Computed values

compound & case & method & remark & Bader charge of the Mg atom in charge state -2 [e] \\
\hline
ferroelectric orthorhombic hafnia & Mg interstitial defect (Mg$_{\mathrm{i}}$) & DFT-r2SCAN & this charge state isn't settled & 1.67 \\